[HSE06] LiKSe (P4/nmm, no. 129): calculated band gap = 3.62 eV